Calculated properties

[HSE12] Sc-Fe-Zn compound Sc5FeZn4 (P4/mmm, #123), (110)-oriented surface, 4.6-Å-thick slab: DOS near EF (about ±0.2 eV) = 0.700 states/eV per atom
[r2SCAN+rVV10] lanthanum zirconium antimonide (La3ZrSb5) (P6_3/mcm, #193): DOS near EF (about ±0.4 eV) = 0.308 states/eV per atom
[HSE06 hybrid DFT] La-Pd-Sn compound LaPd2Sn2 (C2/m, #12), (010)-oriented surface, 10.2-Å-thick slab: vacuum work function = 3.85 eV
[HSE06 hybrid DFT] barium scandium gold telluride (BaScAuTe3) (Cmcm, #63), (110)-oriented surface, 8.3-Å-thick slab: theoretical minimum vertical band gap = 1.871 eV
[HSE12s] Mg-La compound MgLa2 (Cmcm, #63), (100)-oriented surface, 3.8-Å-thick slab (remark: doubtful: it includes the strain energy of another functional's geometry): E_surf = 0.83 J/m²
[HSE06 hybrid DFT] iron cobalt silicide (Fe5Co6Si) (Immm, #71), (001)-oriented surface, 17.7-Å-thick slab: theoretical Eg = 0.00 eV
[GGA-PBEsol] Y-Au-Zn compound YAu2Zn5 (C2/m, #12): DOS near EF (about ±0.4 eV) = 0.341 states/eV per atom
[HISS] CoNi3Pt4 (P1): net spin moment = 0.84 Bohr magnetons per atom
[r2SCAN meta-GGA] calcium silver germanide (CaAgGe2), (010) slab, ~8 Å thick, indexed on the ordered crystal's axes, outermost Ag replaced by Au: vacuum work function = 4.10 eV
[GAM] barium molybdenum tungsten oxide (Ba3MoWO9) (R3c, #161) (remark: doubtful: it includes the strain energy of another functional's geometry): E_form = -2.23 eV per atom
[optPBE-vdW] lithium vanadium fluoride (LiVF4) (Cmmm, #65), neutral fluorine self-interstitial (F_i), periodic cell with 24 atoms: DOS near EF (about ±0.4 eV) = 0.328 states/eV per atom, spin polarisation in the vicinity of the Fermi level = 99.98 %, net spin magnetic moment per cell = 7 μ_B, largest local spin magnetic moment μ_spin = 1.686 μ_B
[rVV10] P2Se (P2_1/m, #11), silicon substitutional on phosphorus (Si_P) (next to 3 P), 1 in every 16 substituted: substitutional energy = 0.52 eV
[r2SCAN meta-GGA] ordered Mg0.2Cd0.4Hg0.4S (Imm2, #44), neutral mercury-site vacancy (V_Hg) (site 2 of 2), periodic cell with 30 atoms (remark: doubtful: the moment doesn't fit the electron count, so bands are partly filled on this k-mesh): net spin magnetic moment per cell = 1.61 μ_B, largest local spin magnetic moment μ_spin = 0.207 μ_B
[SCAN] AlB2-type HfB2 (P6/mmm), neutral B interstitial, 24-atom cell: DOS near EF (about ±0.4 eV) = 0.138 states/eV per atom
[BEEF-vdW] TaMo3Se8 (Pm): DOS near EF (about ±0.4 eV) = 0.341 states/eV per atom
[r2SCAN meta-GGA] ordered CdS0.25Se0.25Te0.5 (Amm2, #38): cell length a = 4.450 angstrom, lattice constant b = 8.908 angstrom, lattice parameter c = 12.50 angstrom
[r2SCAN+rVV10] SnZnSSe, Br substituting for Se in a sheet, 11.1% Br (remark: doubtful): vacuum work function = 4.26 eV
[HSE06 hybrid DFT] Ca2N2S (C2/c), (010) surface, 3.9 Å film: ionisation energy = 3.24 eV
[GGA-PBEsol] Sc-Zr-Pd compound Sc3ZrPd12 (P4/mmm, #123), neutral antisite zirconium on the palladium sublattice (Zr_Pd) (site 2 of 5), periodic cell with 32 atoms: DOS near EF (about ±0.4 eV) = 0.509 states/eV per atom
[HSE06 hybrid DFT] MgYLuNi9 (R3m): V/N = 13.9 Å3/atom
[HSE03] Co2AsTe2 (P6_3/mmc, #194), 2D sheet, 3L: DOS near EF (about ±0.2 eV) = 0.202 states/eV per atom
[GGA-PBEsol] Ru-Ir compound RuIr3 (P-6m2, #187), platinum substitutional on iridium (Pt_Ir) (next to 12 Ir), 1 in every 27 substituted: substitutional energy = 0.20 eV
[GGA-PBEsol] Ru-Ni-Al compound Ru6NiAl7 (R-3, #148), tin substitutional on aluminum (Sn_Al) (next to 2 Ni and 6 Ru), 1 in every 14 substituted: substitutional energy = 1.10 eV
[HSE06 hybrid DFT] barium platinum arsenide (BaPt3As) (C2/c, #15), gold substitutional on platinum (Au_Pt) (9-fold site), 1 in every 18 substituted: DOS near EF (about ±0.4 eV) = 0.350 states/eV per atom
[MS1] θ-Al2O3 (C2/m, #12), erbium substitutional on aluminum (Er_Al) (4-fold site), 1 in every 24 substituted: net spin magnetic moment per cell = 3 μ_B, largest local spin magnetic moment μ_spin = 2.865 μ_B
[r2SCAN meta-GGA] zirconium sulfide (ZrS), (100) slab, ≈9 Å thick, S → O substitution at the outermost S sites: theoretical Eg = 0.00 eV
[MS-PBEl] Li2RaGeSe4 (I-42m, #121), neutral radium-site vacancy (V_Ra), periodic cell with 32 atoms: largest local spin magnetic moment μ_spin = 0.142 μ_B
[r2SCAN+D3(BJ)] Ba4Sr4Ca5 (I4/m): theoretical Eg = 0.00 eV
[HSE06 hybrid DFT] indium aluminum arsenide (In2AlAs3) (C2, #5): theoretical Eg = 1.10 eV
[v2-sregTM] Sc2NiCu6 (C2/m): DOS near EF (about ±0.2 eV) = 0.408 states/eV per atom
[PET-OMat-S (machine-learned potential)] Ba3Pd2Zn4 (C2/m): G_Hill = 11.32 GPa, isotropic Young's modulus in the Voigt–Reuss–Hill (VRH) scheme = 30.54 GPa, Poisson's ratio (Hill) = 0.348, longitudinal sound velocity vl (polycrystalline) = 2.887 km s⁻¹, shear sound speed (polycrystalline) = 1.392 km s⁻¹, Debye temperature derived from elastic moduli = 153.4 K
[r2SCAN meta-GGA] barium osmium bismuth oxide (Ba2OsBiO6) (R-3, #148), sulfur substitutional on oxygen (S_O), 1 in every 18 substituted (remark: not the ground state; doubtful: two programs disagree under PBEsol): substitutional energy = 2.48 eV